Simulation summary

Task: estimate the PET-OMAD-S (machine-learned potential) result for Zr2Hf2Ge3 (C2/m, no. 12) (remark: without LO-TO splitting).
Answer: top optical phonon 269 cm-1